Simulation summary

Task: estimate the HSE06+D3 result for HCl (hydrogen chloride) (space group Pnma, #62) (under an applied pressure of 3 GPa).
Answer: theoretical bandgap 7.40 eV